First-principles data

- Ga<sub>2</sub>AsN [P-4m2]: GGA-PBE mixing energy relative to GaN and GaAs in the F-43m structure 318 meV per atom